TiNi9In2 (P4/mmm) / r2SCAN / electrons per atom (filled shells, In 5p): 2.5 / band centre from the Fermi level (filled shells, In 5p): -4.08 eV
CaCu3In2 (Cmcm) / r2SCAN / width of hyperbolic range: 0.00 eV / mean interband ε2 from 800 to 2500 nm: 46
LaNi2Rh3 (P6/mmm) / r2SCAN / shear modulus: 73.7 GPa / Young's modulus: 194 GPa / Poisson ratio: 0.32 / density: 9.78 g/cm³ / hydrostatic bulk modulus: 176 GPa / universal anisotropy index: 0.09
Bi2CuScSe5 (Cmc21) / r2SCAN+rVV10 / electrons per atom (filled shells, Se 4p): 4.6 / band centre from the valence band top (filled shells, Se 4p): -2.89 eV
SiO2 (I-43m) / r2SCAN / mean electron mass: 0.63 electron masses [expt.: SiO2 (amorphous): electron mass = 0.5 m_e (film, tunnelling effective mass, thermally grown thin oxide, Fowler-Nordheim tunnelling)]
Pd2Pt (P-3m1) / r2SCAN / magnetisation: 0.31 T / spin polarisation at Fermi level: -47 %
ZrCrAl6 (P4/mmm) / r2SCAN + SOC / spin magnetisation: 0.22 T
TiF3 (Cmmm) / r2SCAN+U / electron density of states mass: 3.6 m_e / effective density of conduction states at 300 K: 1.7e+20 per cm³ / distance to the next conduction band of its spin: 0.05 eV / hole mass: 7.4 m_e / hole density of states mass: 7.1 m_e / effective density of valence states at 300 K: 4.8e+20 per cm³